HfNb3N4 (space group Pmm2), +0.75% biaxial strain in the (010) plane by PET-MAD-S 1.6 (machine-learned potential) -> mean atomic volume 11.0 Å³/atom
Au3Cu3Sn5Bi (space group P3m1), +2.4% equibiaxial strain in (0001) by r²SCAN -> mean atomic volume 22.0 Å³/atom
ordered Hf0.5Zr0.5Se2 (space group I41/a) by PET-OMAD-S (machine-learned potential) -> mean atomic volume 23.6 Å³/atom
ordered PbHf0.5Zr0.5O3 (space group P4/mmm), pressurized to 4 GPa by GGA-PBEsol -> mean atomic volume 13.7 Å³/atom
IrAl3 (space group P-6m2) by MACE-MPA-0 (machine-learned potential) -> mean atomic volume 15.0 Å³/atom
Fe2PtCo (space group I4/mmm) by GGA-PBEsol -> mean atomic volume 12.1 Å³/atom
ordered In0.5Ga0.5Sb (space group P3m1) by rev-vdW-DF2 -> mean atomic volume 32.6 Å³/atom
ordered Zn0.5Cd0.5Se0.25Te0.75 (space group R3m), -2.4% equibiaxial strain in (0001) by MACE-MPA-0 (machine-learned potential) -> mean atomic volume 30.5 Å³/atom